Computed values

| formula | symmetry | method | result |
|---|---|---|---|
| PbGeSi | C2/m, no. 12 | DFT (PBEsol) | compression modulus 54 GPa |
| Ti2MoGa2 | C2/m | DFT (PBEsol) | compression modulus 143 GPa |
| Fe₉AlZn₂ | P3̄m1, no. 164 | MACE-MPA-0 (machine-learned potential) | v_t (polycrystal) 2.557 km s⁻¹; Debye temperature Θ_D from the average sound velocity 373.2 K |
| MgGeSe₂ | P3̄m1, no. 164 | CAM-B3LYP | volume per atom 22.3 Å3/atom |